| formula | system | method | remark | result |
|---|---|---|---|---|
| bare W(110) slab | reaction ZrCp(NMe2)3 → C11H22N3Zr* + H* (by C-H scission; ZrCp(NMe2)3 = (cyclopentadienyl)tris(dimethylamido)zirconium) at a full inhibitor layer of (dimethylamino)trimethylsilane (bound by SiMe3(NMe2) → SiC5H14N* + ½ H2; 2.0 per nm²), surface cell area 1.48 nm², p = 10 Pa | transition-state theory on rev-vdW-DF2//r2SCAN+rVV10 | not checked against measurements; a product has no bond to the surface, and might desorb; assumes that the H is carried off; with estimated vibrations | log₁₀ of the net reaction rate per surface site (s⁻¹) at 150 °C, side reactions ignored -17.1; log₁₀ of the net reaction rate per surface site (s⁻¹) at 250 °C, side reactions ignored -15.3; log₁₀ of the net reaction rate per surface site (s⁻¹) at 350 °C, side reactions ignored -13.9 |
| Si(100)-(2×1), with one H on each dimer atom | reaction Si-H* + MoOCl4 → Si-(MoOCl4·H)*, 1.18 nm² cell, gas at 10 Pa | transition-state theory on rev-vdW-DF2//r2SCAN+rVV10 | this method missed its lab check on sticking probabilities; a higher saddle may lie on the way; an electron probably moves on adsorption; its electronic state is in doubt; the product can fall back, so it assumes a further step that takes 1 s; with estimated vibrations | log₁₀ of the net reaction rate per surface site (s⁻¹) at 150 °C, side reactions ignored -8.0; log₁₀ of the net reaction rate per surface site (s⁻¹) at 250 °C, side reactions ignored -8.9; log₁₀ of the net reaction rate per surface site (s⁻¹) at 350 °C, side reactions ignored -9.4; log₁₀ of the net reaction rate per surface site (s⁻¹) at 450 °C, side reactions ignored -9.8 |
| bare Cu(111) slab | reaction Ru(EtCp)2 → Ru(EtCp)* + EtCp* (Ru(EtCp)2 = bis(ethylcyclopentadienyl)ruthenium) at a full inhibitor layer of (dimethylamino)dimethyl(octyl)silane (bound by SiMe2(nOct)(NMe2) → SiC12H28N* + ½ H2; 1.3 per nm²), surface cell area 1.48 nm², p = 10 Pa | transition-state theory on r2SCAN+rVV10 | not checked against measurements; a surface atom is drawn up, over an unknown barrier; from a constrained structure, not a true saddle; the final products' energy is unknown; with estimated vibrations | log₁₀ of the net reaction rate per surface site (s⁻¹) at 150 °C, side reactions ignored -36.3; log₁₀ of the net reaction rate per surface site (s⁻¹) at 250 °C, side reactions ignored -29.5; log₁₀ of the net reaction rate per surface site (s⁻¹) at 350 °C, side reactions ignored -24.8 |
| amorphous SiO2 with 4.1×10¹⁴ OH/cm² | reaction [C2H3O2]* + RuCpEt(CO)2 → [C2H3O2]Ru(C5H5)Et(CO)* + CO (RuCpEt(CO)2 = dicarbonyl(cyclopentadienyl)(ethyl)ruthenium) at a full inhibitor layer of acetic acid (bound by AcOH + OH* → C2H3O2* + H2O; 3.4 per nm²), less one molecule per cell,, surface cell area 1.45 nm², p = 10 Pa | transition-state theory on rev-vdW-DF2//r2SCAN+rVV10 | not checked against measurements; an unconfirmed saddle; one patch of a glass that a learned potential made; the slab has a lower form; with estimated vibrations | log₁₀ of the net reaction rate per surface site (s⁻¹) at 150 °C, side reactions ignored -22.9; log₁₀ of the net reaction rate per surface site (s⁻¹) at 250 °C, side reactions ignored -18.7; log₁₀ of the net reaction rate per surface site (s⁻¹) at 350 °C, side reactions ignored -15.9 |
| bare Co(0001) | reaction CoCp(CO)2 → Co(C5H5)(CO)* + CO* (CoCp(CO)2 = dicarbonyl(cyclopentadienyl)cobalt) at a full inhibitor layer of (dimethylamino)trimethylsilane (bound by SiMe3(NMe2) → SiC5H14N* + ½ H2; 2.0 per nm²), less one molecule per cell,, 1.47 nm² cell, gas at 10 Pa | transition-state theory on rev-vdW-DF2//r2SCAN+rVV10 | not checked against measurements; the product can fall back, so it assumes a further step that takes 1 s; with estimated vibrations | log₁₀ of the net reaction rate per surface site (s⁻¹) at 150 °C, side reactions ignored 2.7; log₁₀ of the net reaction rate per surface site (s⁻¹) at 250 °C, side reactions ignored 2.3; log₁₀ of the net reaction rate per surface site (s⁻¹) at 350 °C, side reactions ignored 2.0 |
| bare TiN(100) slab | reaction [C2H5O]* + Ru(chd)(CO)3 → [C2H5O]Ru(chd)(CO)2* + CO (Ru(chd)(CO)3 = tricarbonyl(1,3-cyclohexadiene)ruthenium) at a full inhibitor layer of ethanol (bound by EtOH → C2H5O* + ½ H2; 6.7 per nm²), less one molecule per cell,, surface cell area 1.78 nm², p = 10 Pa | transition-state theory on r2SCAN+rVV10 | not checked against measurements; from a constrained structure, not a true saddle; the final products' energy is unknown; with estimated vibrations | log₁₀ of the net reaction rate per surface site (s⁻¹) at 150 °C, side reactions ignored -37.8; log₁₀ of the net reaction rate per surface site (s⁻¹) at 250 °C, side reactions ignored -31.1; log₁₀ of the net reaction rate per surface site (s⁻¹) at 350 °C, side reactions ignored -26.6 |
| bare WC(0001) with W termination | reaction [C4H12NSi]* + Hf(NMe2)4 → NMe2* + [C4H12NSi]Hf(NMe2)3* (Hf(NMe2)4 = tetrakis(dimethylamido)hafnium) at a full inhibitor layer of (dimethylamino)trimethylsilane (bound by SiMe3(NMe2) → SiC4H12N* + CH3*; 1.1 per nm²), surface cell area 0.88 nm², p = 10 Pa | transition-state theory on r2SCAN+rVV10 | not checked against measurements; from a constrained structure, not a true saddle; the final products' energy is unknown; with estimated vibrations | log₁₀ of the net reaction rate per surface site (s⁻¹) at 150 °C, side reactions ignored -34.4; log₁₀ of the net reaction rate per surface site (s⁻¹) at 250 °C, side reactions ignored -29.2; log₁₀ of the net reaction rate per surface site (s⁻¹) at 350 °C, side reactions ignored -25.6 |
| amorphous HfO2 with 6.7×10¹⁴ OH/cm² | reaction O-H* + Ru(acac)3 → O-Ru(acac)2* + Hacac (Ru(acac)3 = tris(acetylacetonato)ruthenium), surface cell area 2.39 nm², p = 10 Pa | transition-state theory on optB88-vdW//r2SCAN+rVV10 | r2SCAN+rVV10 missed its lab check on sticking probabilities; one patch of a glass that a learned potential made | log₁₀ of the net reaction rate per surface site (s⁻¹) at 150 °C, side reactions ignored -2.8; log₁₀ of the net reaction rate per surface site (s⁻¹) at 250 °C, side reactions ignored -1.5; log₁₀ of the net reaction rate per surface site (s⁻¹) at 350 °C, side reactions ignored -1.9; log₁₀ of the net reaction rate per surface site (s⁻¹) at 450 °C, side reactions ignored -2.2 |
| bare Ru(0001) slab | reaction Ru(acac)2(CO)2 → Ru(acac)(CO)2* + acac* (Ru(acac)2(CO)2 = bis(acetylacetonato)dicarbonylruthenium) at a full inhibitor layer of acetic acid (bound by AcOH → C2H3O2* + ½ H2; 7.6 per nm²), less one molecule per cell,, surface cell area 1.57 nm², p = 10 Pa | transition-state theory on optB88-vdW//r2SCAN+rVV10 | not checked against measurements; a surface atom is drawn up, over an unknown barrier; from a constrained structure, not a true saddle; its electronic state is in doubt; the final products' energy is unknown; with estimated vibrations | log₁₀ of the net reaction rate per surface site (s⁻¹) at 150 °C, side reactions ignored -56.0; log₁₀ of the net reaction rate per surface site (s⁻¹) at 250 °C, side reactions ignored -46.0; log₁₀ of the net reaction rate per surface site (s⁻¹) at 350 °C, side reactions ignored -39.1 |
| bare Pt(111) slab | reaction [C5H4N]* + Hf(NMe2)4 → NMe2* + [C5H4N]Hf(NMe2)3* (Hf(NMe2)4 = tetrakis(dimethylamido)hafnium) at a full inhibitor layer of pyridine (bound by pyridine → C5H4N* + ½ H2; 4.2 per nm²), surface cell area 1.67 nm², p = 10 Pa | transition-state theory on r2SCAN+rVV10 | not checked against measurements; from a constrained structure, not a true saddle; the final products' energy is unknown; with estimated vibrations | log₁₀ of the net reaction rate per surface site (s⁻¹) at 150 °C, side reactions ignored -37.0; log₁₀ of the net reaction rate per surface site (s⁻¹) at 250 °C, side reactions ignored -31.4; log₁₀ of the net reaction rate per surface site (s⁻¹) at 350 °C, side reactions ignored -27.5 |
| Cl/NH-terminated β-Si3N4(0001) (6.0 Cl nm⁻², 6.0 NH nm⁻²) | reaction N-H* + RuCp2 → N-Ru(C5H5)* + CpH (RuCp2 = bis(cyclopentadienyl)ruthenium), surface cell area 1.50 nm², p = 10 Pa | transition-state theory on r2SCAN+rVV10 | this method missed its lab check on sticking probabilities; a higher saddle may lie on the way | log₁₀ of the net reaction rate per surface site (s⁻¹) at 150 °C, side reactions ignored -51.6; log₁₀ of the net reaction rate per surface site (s⁻¹) at 250 °C, side reactions ignored -41.7; log₁₀ of the net reaction rate per surface site (s⁻¹) at 350 °C, side reactions ignored -34.9; log₁₀ of the net reaction rate per surface site (s⁻¹) at 450 °C, side reactions ignored -30.0 |
| amorphous Al2O3 with 7.2×10¹⁴ OH/cm² | reaction O-H* + WOCl4 → O-WOCl3* + HCl at a full inhibitor layer of (dimethylamino)trimethylsilane (bound by SiMe3(NMe2) + H* → SiC3H9* + C2H7N; 2.7 per nm²), surface cell area 1.11 nm², p = 10 Pa | transition-state theory on r2SCAN+rVV10 | not checked against measurements; one patch of a glass that a learned potential made; the slab has a lower form; with estimated vibrations | log₁₀ of the net reaction rate per surface site (s⁻¹) at 250 °C, side reactions ignored -6.9; log₁₀ of the net reaction rate per surface site (s⁻¹) at 400 °C, side reactions ignored -5.6; log₁₀ of the net reaction rate per surface site (s⁻¹) at 550 °C, side reactions ignored -4.7 |
| bare Mo(110) slab | reaction Al(iBu)3 → C12H26Al* + H* (by C-H scission; Al(iBu)3 = triisobutylaluminium) at a full inhibitor layer of aniline (bound by aniline → C6H6N* + ½ H2; 2.6 per nm²), surface cell area 1.54 nm², p = 10 Pa | transition-state theory on optB88-vdW//r2SCAN+rVV10 | not checked against measurements; from a constrained structure, not a true saddle; the final products' energy is unknown; with estimated vibrations | log₁₀ of the net reaction rate per surface site (s⁻¹) at 150 °C, side reactions ignored -26.6; log₁₀ of the net reaction rate per surface site (s⁻¹) at 250 °C, side reactions ignored -22.2; log₁₀ of the net reaction rate per surface site (s⁻¹) at 350 °C, side reactions ignored -19.2 |
| pristine Si–Co–Si trilayer-terminated CoSi2(111) | reaction Ru(tmm)(CO)3 → Ru(tmm)(CO)2* + CO* (Ru(tmm)(CO)3 = tricarbonyl(trimethylenemethane)ruthenium) at a full inhibitor layer of aniline (bound by aniline → C6H6N* + H*; 3.6 per nm²), surface cell area 1.10 nm², p = 10 Pa | transition-state theory on optB88-vdW//r2SCAN+rVV10 | not checked against measurements; a structure isn't fully relaxed; an upper limit; from a constrained structure, not a true saddle; the final products' energy is unknown; the true top may be higher; with estimated vibrations | log₁₀ of the net reaction rate per surface site (s⁻¹) at 150 °C, side reactions ignored -22.4; log₁₀ of the net reaction rate per surface site (s⁻¹) at 250 °C, side reactions ignored -18.7; log₁₀ of the net reaction rate per surface site (s⁻¹) at 350 °C, side reactions ignored -16.1 |
| Cu2O(100) with 5.6 bridging OH per nm² (a model of copper's native oxide), carrying the product of Ru(C6H6)(chd) → C12H13Ru* + H* (by C-H scission, and then H2O leaves to the gas, taking the surface's OH with it) | reaction Ru(chd)(C6H5)* + H2 → Ru(C6H5)(H2)* + chd (with the co-reactant's H-H bond parted), 1.43 nm² cell, gas at 10 Pa | transition-state theory on HSE06-D3(BJ)//r2SCAN+rVV10 | not checked against measurements; a higher saddle may lie on the way; a lower path may exist; an unconfirmed saddle; the precursor's own reaction is doubtful; the saddle may be that of another motion; with estimated vibrations | log₁₀ of the net reaction rate per surface site (s⁻¹) at 150 °C, side reactions ignored -10.1; log₁₀ of the net reaction rate per surface site (s⁻¹) at 250 °C, side reactions ignored -7.5; log₁₀ of the net reaction rate per surface site (s⁻¹) at 350 °C, side reactions ignored -5.6; log₁₀ of the net reaction rate per surface site (s⁻¹) at 450 °C, side reactions ignored -4.3 |